Simulation summary

| formula | method | remark | σ(ΔE) over sites per H for vacancy filling from H2(g), q_empty = 0, q_filled = +1, E_F = E_CBM [eV] | σ(ΔE) over sites per H for vacancy filling from H2(g), q_empty = +2, q_filled = +1, E_F = E_CBM [eV] |
|---|---|---|---|---|
| substitutional hydrogen on an oxygen site, H_O, in amorphous indium silicon zinc oxide (In:Si:Zn = 3:1:2) | HISS | a learned potential made the glass; not checked against measurements | 0.63 | 0.40 |
| substitutional hydrogen on an oxygen site, H_O, in amorphous indium gallium tin oxide (In:Ga:Sn = 4:1:1) | HSE06 (relaxed in HSE06) | a learned potential made the glass; not checked against measurements | 0.37 | 0.43 |